Calculated properties

| Formula | Space group | System | Theory | Remark | Result |
|---|---|---|---|---|---|
| In(OH)<sub>2</sub>(H<sub>2</sub>O)–AsH<sub>2</sub> + H2O (aqueous In–As cleavage, InAs cluster model) | - | microsolvated by 4 additional waters, hydrolysis in pure water | ωB97M-V/SMD//B3LYP-D4 | this method missed its lab check; the change with temperature is unreliable; the metal has fewer neighbors than in many solids, so may react far more easily than its film; the metal may hold too few waters; ωB97M-V's barriers on metals are below measured ones | ΔG‡ at 80 °C (maximum rise in G from the reactants or any prior minimum) 105.5 kJ/mol; lg(k/s⁻¹) per bond from Eyring theory in pure H2O at 80 °C -2.7; ΔG‡ at 160 °C (maximum rise in G from the reactants or any prior minimum) 122.8 kJ/mol; lg(k/s⁻¹) per bond from Eyring theory in pure H2O at 160 °C -1.9 |
| the reaction SiH3Cl* → SiH2Cl* + H* on Si-terminated tetragonal MoSi2(112) precovered with 16.9 F per nm² | - | 1.24 nm² cell | harmonic transition-state theory on rev-vdW-DF2 | this method missed its lab check on clean surfaces' barriers; the layer has a lower arrangement that the search missed; the surface itself rearranges; the layer rearranges into a higher form than its reference, and a lower one may exist; may include a further rebuilding of the surface | log10 of the unblocked reaction probability per gas-surface encounter at 300 °C (no blocking by the layer) -17.2 |
| gaseous Al(NCO)3 | - | name: tris(isocyanato)aluminium | G0W0@ωB97X-D3(BJ)//ωB97X-D3(BJ) | not checked against measurements | binding energy of occupied level 8, counted from the highest, with levels of like energy grouped 18.5 eV; binding energy of occupied level 9, counted from the highest, with levels of like energy grouped 20.1 eV; binding energy of occupied level 10, counted from the highest, with levels of like energy grouped 29.3 eV; binding energy of occupied level 11, counted from the highest, with levels of like energy grouped 34.3 eV |
| germanium-doped cubic SrTiO<sub>3</sub> (space group Pm-3m), 12.5% Ti-site substitution, 2.1×10²¹ cm⁻³ | - | periodically repeated neutral dopants, lattice constants fixed at the undoped r2SCAN values, no SOC | HSE06 on r2SCAN geometries | not checked against measurements | zone-folding-corrected conduction-band group velocity relative to the undoped band's, at the Fermi level that one electron per dopant would give 0.96; spectral weight of the unfolded conduction band at the level corresponding to one electron per dopant 88 %; site-projected CB weight on Ge (at the filling level for 1 electron/dopant) 0.2 %; projected weight of the undoped conduction band on the atom to be replaced, at the level one electron per dopant would reach 12 % |
| wurtzite Al<sub>0.67</sub>Sc<sub>0.33</sub>N(0001) film sandwiched between two Pt(111) electrodes under short-circuit boundary conditions | - | 8 cation planes thick, ordered alloy with zigzag chains of the rarer cation, fcc Pt strained to fit the film, single domain, with 1/3 F added for each outermost cation at its top interface | PBEsol with a finer k-mesh on r2SCAN+rVV10 geometries | not checked against measurements; an interface reacted | energy asymmetry between the polar states, E(P<sub>up</sub>) − E(P<sub>down</sub>) -0.25 J m-2 |
| Mn4 cluster on Pt(111) | - | putative global minimum, unreacted with the surface | r2SCAN+rVV10 | this method missed its lab check; the program warned about an electronic state | binding energy per atom relative to isolated adatoms (positive = bound) -0.10 eV; single-atom removal energy, referenced to an isolated adatom on the surface -0.21 eV; E<sub>b</sub> = (E<sub>slab</sub> + n E<sub>atom</sub> − E<sub>cluster</sub>/slab)/n 4.17 eV; splitting energy into 2-atom + 2-atom adsorbed clusters -0.05 eV |
| HfZrO4 | Pc | Ta on Hf's site next to Y on Hf's site, polar orthorhombic phase, Hf and Zr in alternate (001) planes, charge 0 | r²SCAN | - | Bader charge on a single O atom at 3.2 Å from the defect centre -1.30 e; Bader charge on a single O atom at 3.7 Å from the defect centre -1.30 e; Bader charge on a single O atom at 3.8 Å from the defect centre -1.33 e; average partial charge from Bader analysis of 2 oxygen atoms 3.9 Å away from the defect center -1.34 e; Bader charge on a single O atom at 4.0 Å from the defect centre -1.35 e |
| orthorhombic titanium disilicide | Cmcm | freestanding 1.82-nm-thick (110)-oriented thin film, 32-layer slab, Si-terminated on both sides, outermost Si–Si interlayer spacing 0.40 Å before relaxation, transport along [001] at 300 K | RPBE on rescaled r2SCAN geometries | not checked against measurements | ballistic-limit G/W 6.27 G₀/nm; area-specific ballistic conductance G<sub>bal</sub>/A 0.264 ×10¹⁵ S/m²; specific ballistic conductance (G/A) divided by its bulk value 0.722; fraction of bulk conductivity at the same constant scattering time 0.399 |